Simulation summary

| compound | functional | D_calc [g/cm^3] | average nearest-neighbor distance [angstrom] | a-axis length [angstrom] | mean interatomic distance between tungsten and its 8 nearest neighbouring atoms [angstrom] | mean interatomic distance between tantalum and its 8 nearest neighbouring atoms [angstrom] |
|---|---|---|---|---|---|---|
| D03 TaW3 | DFT (PBEsol) | 18.90 | 2.755 | 6.362 | 2.755 | 2.755 |